Simulation summary

r2SCAN+rVV10//rev-vdW-DF2 gives CHOH adsorbed on Ir(211) precovered with 1.8 CH2CHCH2 per nm² (1.09 nm² cell) (remark: the same calculation in rev-vdW-DF2 missed its lab check on clean surfaces) a formation energy referenced to gas-phase CH4, H2O and H2 of 0.51 eV and a shift in adsorption energy vs. the clean surface (positive if weaker) of 0.04 eV.
r2SCAN meta-GGA predicts that a Ga atom (with a share of the trapped electrons; neighbours O at 1.94, 1.98 and 2.00 Å; nearest metal Zn at 2.49 Å; 4.29 Å from the defect) at interstitial H (charge -1; as a hydroxyl; nearest metals Zn at 2.4 Å, Zn at 2.5 Å, Zn at 2.6 Å, Zn at 2.7 Å and In at 2.8 Å) in amorphous oxide with a metal composition of In:Ga:Zn = 1:1:2 (remark: a learned potential made the glass; it may ionize in a larger cell; metals trap two of the electrons, and in HSE06 such forms are almost never as stable as charge +1) has a gain ΔNs in sphere-integrated s-state occupation, referenced to the same atom in the defect-free system of 0.18.
binary-encounter-Bethe (BEB) theory on G0W0 levels//ωB97X-D3(BJ) gives gaseous GaF2 (name: gallium difluoride) (remark: not checked against measurements) a Maxwellian electron-impact ionization rate coefficient at Te = 2 eV of 5.1e-17 m³/s, a Maxwellian electron-impact ionization rate coefficient at Te = 3 eV of 5.2e-16 m³/s, a Maxwellian electron-impact ionization rate coefficient at Te = 5 eV of 4.2e-15 m³/s and a Maxwellian electron-impact ionization rate coefficient at Te = 10 eV of 2.7e-14 m³/s.
GGA-PBEsol gives Re grain-boundary diffusion in the Σ = 11 (113)[1-10] symmetric tilt GB of FCC Rh (remark: the same calculation in r2SCAN missed its lab check; not relaxed in its magnetic state) a change in diffusion activation energy from bulk to boundary (direction of lowest activation energy) of -1.78 eV and a lowest grain-boundary diffusion activation energy relative to bulk, including the segregation energy of -1.80 eV.
r2SCAN+rVV10 + harmonic transition-state theory on rescaled r2SCAN geometries and vibrations predicts that Br_{i} diffusion in NTa2 [P-31m, No. 162] (along the fastest diffusion direction, in the (001) plane) (remark: not checked against measurements; the lowest interstitial has a host atom off its site, which may take a high barrier to reach; in the undisturbed crystal it would dissolve less, bind to vacancies more strongly and perhaps move faster; the small cell strains the interstitial, raising its energy; the small cell strains the saddle, raising its energy; most of the impurity would be trapped at vacancies, so a measured diffusivity would be lower; reaching this path from the most stable site may cost more) has a log10 of the diffusion coefficient in m²/s at 100 °C of -16.1, a log10 of the diffusion coefficient in m²/s at 400 °C of -12.3, a log10 of the diffusion coefficient in m²/s at 800 °C of -10.5, a diffusion activation energy Q (from the slope of the Arrhenius plot at 400 °C) of 0.63 eV and a log₁₀ of the diffusivity prefactor in m²/s at 400 °C of -7.6.
RPBE//rev-vdW-DF2 gives SiHI2 adsorbed on a silicon-terminated NbSi2(10-12) slab precovered with 9.1 chlorine atoms per nm² (supercell area of 1.53 nm²) (remark: the same calculation in rev-vdW-DF2 missed its lab check on clean surfaces; the surface itself rearranges; the layer rearranges into a higher form than its reference, and a lower one may exist; the layer has a lower arrangement that the search missed; the search may have missed a lower arrangement of the layer; may include a further rebuilding of the surface) a formation energy referenced to gas-phase HI, SiH4 and H2 of -0.06 eV.
r2SCAN+rVV10 gives an unsupported (110) slab of rutile TiO2 (space group P42/mnm) containing 6 cation layers ((2×1) surface supercell, unpassivated, 2 Sc_Ti + 1 V_O per 38 Å², dopants in the central layers) (remark: not checked against measurements) an average ECN of Sc of 5.65, an average Sc–ligand distance in the first coordination shell of 2.083 angstrom, a mean Bader charge qB of scandium of 2.12 e, a minimum Sc–Sc separation of 4.34 angstrom, a d_min(Sc–V_O) of 3.44 angstrom and a mean bond-vector change far from the dopant atoms of 0.03 angstrom.
PBEsol ΔSCF on r2SCAN+rVV10 geometries predicts that a C atom (in a molecule with no bond to the surface; bonded to H, O and 2 C) of intact adsorbed iPrOH on amorphous Si3N4 with 4.3 NH2 and 4.3 NH per nm² (coverage 0.86 per nm²) (remark: not checked against measurements; one small patch, and a learned potential made the glass; the surface is metastable, as it has a lower form) has a ΔBE(C 1s) vs. gas-phase iPrOH C bonded to H, O and 2 C of -1.52 eV.